Simulation summary

S2Se4Zr3 (space group R3) | DFT (LDA) | me* 0.52 m₀
GaAl4As4Sb (space group Cm) | DFT-HSE06 | me* 0.12 m₀